DFT results

r²SCAN with HSE06 band edges predicts that a v<sub>Cu</sub> center in tetragonal Cu<sub>2</sub>MgSnSe<sub>4</sub> (I-4, tetragonal) (2c position, (x, y, z) = (0, 0.5, 0.25), growth chemical potentials minimizing the defect's E<sub>form</sub>) has a midgap formation energy of 0.43 eV.
r²SCAN with HSE06 band edges gives a C<sub>P</sub> center in monoclinic Be<sub>2</sub>Ge<sub>2</sub>As<sub>3</sub>P (C2, monoclinic) (under the most favorable growth conditions for the defect) a midgap formation energy of 1.72 eV.
r²SCAN with HSE06 band edges predicts that a H<sub>i</sub> center in HP2-SiS<sub>2</sub> (under the most favorable growth conditions for the defect) has a midgap formation energy of 1.55 eV.
r²SCAN with HSE06 band edges gives a Hg<sub>Mg</sub> center in orthorhombic Mg<sub>2</sub>HgS<sub>3</sub> (Fdd2, orthorhombic) (Wyckoff position 16b at (0.0, 0.17, 0.5), most favourable chemical potential limit for the defect) (remark: further charges may be stable) a midgap formation energy of 0.09 eV.